Crystal, Symmetry, Case, Method, Density of states within about 0.4 eV of the Fermi energy [states/eV per atom]
Ge, Ia-3, -, DFT (LDA), 0.232
Mg7Li, #187, -, r²SCAN+rVV10, 0.344
anti-ThCr2Si2-type La2BiO2, -, "neutral O_i, 25 atoms per supercell", DFT-PBEsol, 0.138
Ru3Sb, #221, "neutral Ru_Sb, 32 atoms per supercell", DFT-PBE, 1.373